First-principles data

rhombohedral LaFeS₃ in No. 160, under 6 GPa by LDA -> total magnetic moment per atom 0.00 μB/atom
tetragonal Sr₂TiN₂Cl₂ in No. 139 by SevenNet-0 (machine-learned potential) -> volume per atom 18.5 Å³/atom
orthorhombic ZnScAlO₄ in No. 74 by PBEsol -> volume per atom 10.6 Å³/atom
cubic ZrRu₃C in No. 221, under 6 GPa by PBE -> min. optical phonon freq. at Γ (imag. as negative) 160.8 cm-1
rhombohedral Bi₂Te₃ in No. 166, biaxial ε_∥ = -2.25%, (0001) plane by LDA -> reciprocal of the direction-averaged inverse hole effective mass 0.059 m_e, E_strain 7.606 meV/atom, mean in-plane stress σ_∥ (positive = tensile) -1.679 GPa; vs measured: unstrained Bi2Te3 (R-3m): hole mass 0.21 m_e (300 K)
orthorhombic Al₃InSb₂As₂ in No. 25 by PW91 -> theoretical VBM–CBM gap 0.43 eV
WS2 in P63/mmc, -1.2% biaxial strain in the (0001) plane by PBE+D3(BJ) -> E_strain 5.048 meV/atom, mean in-plane stress σ_∥ (positive = tensile) -3.812 GPa
tetragonal ordered Hf₀.₅Ti₀.₅O₂ in No. 115, with the lattice vectors of HfSnO₄ by r2SCAN (remark: doubtful) -> CBM effective mass 1.24 m_e
cubic perovskite CsCdF₃ in No. 221, under uniaxial strain of -1% in the [110] direction by PBEsol (remark: without LO-TO splitting) -> highest optical phonon frequency at Γ 389 cm-1
MoAlGe in P3212 by PBEsol -> cell parameter a 4.804 angstrom, lattice parameter c 6.665 angstrom, volumetric mass density 7.314 g/cc, average nearest-neighbor distance 2.614 angstrom, shortest Ge nearest-neighbour distance 2.612 angstrom, distance from Ge to its farthest first-shell neighbor 2.788 angstrom
rhombohedral CrNbCSi in No. 160 by vdW-DF-cx -> density of states within about 0.2 eV of the Fermi energy 0.908 states/eV per atom, average Fermi velocity 2.647 10⁵ m/s, spin polarization around the Fermi energy -11.66 %, highest spin magnetic moment among all atomic sites 0.364 μ_B
VMoSe4 in P-6m2, on the lattice of NbMoSe4 by PBE -> total magnetic moment per atom 0.15 μB/atom